{"compound": "product complex of the gas-phase ligand exchange AlH(CH3)2 + Al(N(CH3)2)3 → AlH(N(CH3)2)(CH3) + Al(N(CH3)2)2(CH3)", "system": "singlet", "method": "PW6B95-D3(BJ)//ωB97X-D3(BJ)", "remark": "not checked against measurements", "ΔH(298 K) relative to separated reactants [kJ/mol]": -242.6}
{"compound": "sphalerite zinc telluride", "system": "zinc-site vacancy (V_Zn), in its lowest form at each charge", "method": "HSEsol", "remark": "the spin is unsure; not checked against measurements", "lowest principal elastic dipole moment at charge 0 (positive sign: defect expands the lattice) [eV]": -5.2, "P_2 (q = 0), elastic dipole tensor eigenvalue with P_1 ≤ P_2 ≤ P_3 (positive for expansion) [eV]": 0.6, "maximum eigenvalue of the elastic dipole tensor P_ij for q = 0 (positive = expansive) [eV]": 2.1}
{"compound": "amorphous Zn2SiO4 network", "system": "reaction Si-O + H2 → Si-H + H-O of one molecule with one Si-O bond, at one 1.62 Å bond picked for a low transition state, with the attacked Si bonded to 4 O, and the leaving O to 1 Si and 2 Zn at angles of 120° and 141° to the bond", "method": "PBE0-D3(BJ) on r²SCAN+rVV10 geometries", "remark": "a learned potential made the glass", "theoretical band gap E_g at Γ of the pristine host (no molecule present) [eV]": 4.85, "theoretical supercell band gap at Γ with the unreacted molecule nearby [eV]": 4.95}
{"compound": "AlInS2Se monolayer (α-In2Se3 type, S-Al-Se-In-S bottom to top)", "system": "relaxed from a polar start, fourfold metal below and sixfold above", "method": "DFT-LDA", "remark": "not checked against measurements; another form is lower than the polar one", "theoretical E_g [eV]": 1.05}
{"compound": "amorphous In2O3", "system": "In atom (with a share of the trapped electrons; neighbours O at 2.09, 2.13, 2.27 and 2.29 Å; nearest metal In at 2.82 Å; 2.5 Å from the defect) at interstitial H (charge -1; as a hydroxyl; nearest metals In at 2.5 Å, In at 2.6 Å, In at 2.8 Å, In at 2.9 Å and In at 3.3 Å)", "method": "LAK ΔSCF on r²SCAN geometries", "remark": "not checked against measurements; a learned potential made the glass; it may ionize in a larger cell; metals trap two of the electrons, and in HSE06 such forms are almost never as stable as charge +1; without the cell's charged background, about 0.2 eV higher per unit of positive charge", "In 3d binding energy relative to the average for indium in the defect-free film [eV]": -0.27}
{"compound": "clean m-ZrO2(-111)", "system": "F atom (bonded to N; one of 3 alike) of intact adsorbed NF3, coverage 0.75 per nm²", "method": "r²SCAN ΔSCF on r²SCAN+rVV10 geometries", "remark": "not checked against measurements; at best metastable, as a reacted form is lower", "F 1s binding-energy shift excluding final-state relaxation, relative to F bound to N in gaseous NF3 [eV]": 0.94}
{"compound": "monoclinic HfO2", "space_group": "P21/c", "system": "Nb on Hf's site next to Y on Hf's site, charge +1, spin 1/2, about C1 symmetry, nucleus: Y with 7 O at 2.16 to 2.37 Å, part of the defect, 2.37 Å from the atom with the most spin", "method": "r²SCAN on HSE06 geometries", "remark": "the isotropic part lacks core polarization", "A_iso(⁸⁹Y) [MHz]": 2.90, "anisotropic ⁸⁹Y hyperfine parameter b (A∥ = a + 2b) [MHz]": -0.09}
{"compound": "the reaction MoCp(CO)2(NO)* → MoCp(CO)2* + NO* on Mo(321) precovered with 1.8 (Cp) per nm²", "system": "1.67 nm² cell", "method": "r²SCAN+rVV10//rev-vdW-DF2", "remark": "the same calculation in rev-vdW-DF2 missed its lab check on clean surfaces' barriers; the saddle has no imaginary mode on a rigid slab", "transition-state level on the energy profile, with the gas-phase reactant as zero [eV]": -5.35}